Simulation summary

## Al2AuCu3 (001) in #141, film thickness 11.5 Å
BLYP results
vacuum work function: 3.93 eV

## Hf4TiZn5 in #123
PBEsol results
single-crystal elastic constant C44: 88.50 GPa
Voigt-Reuss-Hill Poisson ratio ν_VRH: 0.316
isotropic aggregate V_P: 4.293 km/s
isotropic aggregate V_S: 2.228 km/s
Debye temperature from elastic constants: 289.9 K

## BaPtBi in P-6m2, neutral Pt-on-Bi antisite, 24-atom cell
HSE06 results
density of states within about 0.4 eV of the Fermi energy: 0.517 states/eV per atom

## Mg4NiRh3 in #166, neutral vacant Rh site (Va_Rh) (8-fold site), supercell size: 32 atoms
r2SCAN results
mean radial shift ⟨Δr⟩ of the defect's first neighbours (negative if inward): -0.024 Å
max. displacement of host atoms: 0.029 Å